Computed values

Zr2TaSe6, neutral Ta vacancy in a sheet, 36-atom cell by DFT (PBEsol) -> density of states within about 0.4 eV of the Fermi level 0.269 states/eV per atom
TiAgCuAl (P4mm) by TM -> calculated band gap 0.00 eV